When interstitial B in monoclinic HfO2 (space group P21/c) (in its lowest form at each charge) is calculated with r²SCAN (remark: not checked against measurements), the lowest principal value of the elastic dipole (positive if it expands the crystal) (charge +3, Fermi level at the valence band top) is -3.6 eV, the middle principal value of the elastic dipole (positive if it expands the crystal) (charge +3, Fermi level at the valence band top) is 14.0 eV and the highest principal value of the elastic dipole (positive if it expands the crystal) (charge +3, Fermi level at the valence band top) is 17.7 eV.
When a F substitutional on C complexed with F in an interstitial position (F_C–F_i) in 4H-CSi (space group P6_3mc) (energetically preferred configuration in each charge state) is calculated with DD-r2SCAN (remark: not checked against measurements), the lowest principal value of the elastic dipole (positive if it expands the crystal) (charge +2, Fermi level at the valence band top) is 5.5 eV, the middle principal value of the elastic dipole (positive if it expands the crystal) (charge +2, Fermi level at the valence band top) is 10.5 eV and the highest principal value of the elastic dipole (positive if it expands the crystal) (charge +2, Fermi level at the valence band top) is 27.8 eV.